MgPb4Se2S3 in Imm2; PET-MAD-S 1.6 (machine-learned potential); highest zone-centre vibration of the computed cell 261.8 cm⁻¹
Zr4NiCo in I422; EAM (force field); highest zone-centre vibration of the computed cell 264.6 cm⁻¹
In2Al4N3P3 in Cm; DFT-HSE06; highest zone-centre vibration of the computed cell 732.2 cm⁻¹
ordered RbSi0.5Ge0.5H3 in Pm; DFT-HSE06; highest zone-centre vibration of the computed cell 1956 cm⁻¹; energy of mixing from RbSiH3 and RbGeH3 in the P21/m structure 0.206 meV/atom
In5As2PSO2 in Pmm2; DFT-r2SCAN (remark: doubtful: differences from other cells or methods may come from unequal k-meshes, smearings or other settings); highest zone-centre vibration of the computed cell 508.6 cm⁻¹
CdHg3Tl4Cl4 in I-42m; PET-OMat-S (machine-learned potential); highest zone-centre vibration of the computed cell 111.7 cm⁻¹; energy of mixing from HgTlCl and CdTlCl in the P4/nmm structure -1.842 meV/atom
AlInO2Cl2 in Pmm2; rVV10; highest zone-centre vibration of the computed cell 699.5 cm⁻¹
Sr4PbTe4Se in Cm; DFT-PBEsol; highest zone-centre vibration of the computed cell 139.7 cm⁻¹; energy of mixing from Sr4PbSe5 and Sr4PbTe5 in the I4/m structure 11.38 meV/atom